{"formula": "TaN", "sg": "P-6m2", "case": "cleavage through a sheet of V on Ta sites in the (10-10) plane, WC-type structure, 2.95 V per nm² or 1 per 4 primitive cells of the plane, neutral cell, cut between atomic planes 1.70 Å apart, with N outermost on one side and Ta on the other", "xc": "r²SCAN+rVV10 on r²SCAN geometries", "remark": "not checked against measurements; r2SCAN probably overstates the clean faces' magnetism", "change in the rigid work of separation per V atom (from the pure crystal's) [eV]": -0.90, "peak traction (in rigid separation, estimated at r2SCAN's peak opening) [GPa]": 60.9, "relative change in the peak traction (from the pure crystal's, estimated at r2SCAN's peak opening) [%]": -6.2}